Calculated properties

formula	system	functional	remark	result
the reaction CF2C(O)O* → CFC(O)O* + F* on Ir(111)	-	optB88-vdW//rev-vdW-DF2	not checked against measurements	energy of reaction with all species adsorbed separately -0.09 eV
an O vacancy near the interface of amorphous Al2O3 on amorphous In3GaZn2O8	0.4 Å into the amorphous Al2O3 from interface 2, at a site bonded to 2 Al + 2 Zn	HSE	one site in one model; a lower structure may be missing; this method missed its lab check	effective correlation energy U_eff at charge state +1 -2.22 eV